Simulation summary

TM gives InPbSb (P63mc) (on the lattice of InSnSb) a density of states N(E) averaged over approximately E<sub>F</sub> ± 0.2 eV of 0.386 states/eV per atom.

LDA predicts that Ti4CoGa3 (P4/mmm) has a density of states N(E) averaged over approximately E<sub>F</sub> ± 0.2 eV of 0.885 states/eV per atom.

GGA-PBEsol predicts that Sc<sub>3</sub>HfCd<sub>4</sub> (P4/mmm, #123) has a density of states N(E) averaged over approximately E<sub>F</sub> ± 0.2 eV of 1.065 states/eV per atom, a Voigt–Reuss–Hill shear modulus of 33.62 GPa, a polycrystalline Young's modulus (Hill) of 88.94 GPa, a C<sub>11</sub> of 99.31 GPa, a C<sub>12</sub> of 75.02 GPa and a C<sub>13</sub> of 76.21 GPa.

HSE predicts that PtTe<sub>2</sub> (P6<sub>3</sub>mc, #186) has a density of states N(E) averaged over approximately E<sub>F</sub> ± 0.2 eV of 0.224 states/eV per atom.

r²SCAN predicts that SnSi<sub>4</sub>CGe<sub>4</sub> (I-4m2, #119) (sheared by +6.75% between the [110] and [001] axes) has a density of states N(E) averaged over approximately E<sub>F</sub> ± 0.2 eV of 0.138 states/eV per atom, an E<sub>strain</sub> of 19.10 meV atom⁻¹ and a shear stress component of 4.539 GPa.

TPSS gives TiPdSi (P-62m, #189) a density of states N(E) averaged over approximately E<sub>F</sub> ± 0.2 eV of 0.546 states/eV per atom.

LDA gives NiAs-type ScTe (-2.4% strain along [11-20], no Poisson relaxation) a density of states N(E) averaged over approximately E<sub>F</sub> ± 0.2 eV of 0.849 states/eV per atom.

r²SCAN gives CuMnS<sub>2</sub> (P6<sub>3</sub>/mmc, #194) a density of states N(E) averaged over approximately E<sub>F</sub> ± 0.2 eV of 0.478 states/eV per atom, a spin polarization near the Fermi level of 36.47 % and a largest on-site spin moment of 3.406 Bohr magnetons.

r²SCAN gives TiNi<sub>2</sub>Si<sub>6</sub> (Immm, #71) ((010) in-plane biaxial strain of -2%) a density of states N(E) averaged over approximately E<sub>F</sub> ± 0.2 eV of 0.365 states/eV per atom, an E<sub>strain</sub> of 7.761 meV atom⁻¹ and an average in-plane stress (tensile positive) of -4.733 GPa.

revTPSS predicts that SbRuO3 (Pm-3m) (remark: doubtful) has a density of states N(E) averaged over approximately E<sub>F</sub> ± 0.2 eV of 0.691 states/eV per atom, a spin polarization near the Fermi level of -47.77 % and a largest on-site spin moment of 0.759 Bohr magnetons.

LAK predicts that Co<sub>2</sub>NiAl<sub>4</sub> (R-3m, #166) has a density of states N(E) averaged over approximately E<sub>F</sub> ± 0.2 eV of 0.432 states/eV per atom.

HISS gives Au<sub>5</sub>Zn<sub>4</sub>Ge (P4/mmm, #123) (pressure: 4 GPa) a density of states N(E) averaged over approximately E<sub>F</sub> ± 0.2 eV of 0.183 states/eV per atom.